Sr3SSe2 (space group P-3m1), P = 0.5 GPa | M05 | calculated VBM–CBM gap 4.31 eV
SnSi7 (space group R3m), in the GeSi7 lattice | HSE06 hybrid DFT (remark: doubtful) | calculated VBM–CBM gap 0.22 eV
SnSrO2 (space group Pmmn) | DD-r2SCANH | calculated VBM–CBM gap 2.43 eV
MgZnS2 (space group Pmn21) | DFT (PBEsol) | calculated VBM–CBM gap 2.52 eV
AlGa4As3Sb2 (space group R3m), (10-10) biaxial strain, ε = +1.2% | HISS | calculated VBM–CBM gap 0.62 eV
TaY3Se7 (space group Cmcm) | HSE06 hybrid DFT | calculated VBM–CBM gap 1.11 eV
Sb6GaP4As3 (space group R3m), in the In6GaP4As3 lattice | HSE06 hybrid DFT | calculated VBM–CBM gap 0.00 eV
Ga3Al4P6As (space group R3m) | HSE06 hybrid DFT | calculated VBM–CBM gap 1.83 eV